DFT results

tetragonal V$_{5}$Si$_{3}$(100) grown on cubic GaN(110) was studied in r2SCAN+rVV10 (remark: this method failed a lab check: work of separation), where its ideal work of separation (W$_{sep}$) equals 3.05 J/m². the γ-Li$_{3}$PO$_{4}$(101)/tetragonal BaHfN$_{2}$(001) interface was studied in r2SCAN+rVV10 with HSE06 band edges, where its valence-band offset (Li$_{3}$PO$_{4}$ minus BaHfN$_{2}$) equals -4.85 eV and its conduction-band offset (Li$_{3}$PO$_{4}$ minus BaHfN$_{2}$) equals 0.970 eV.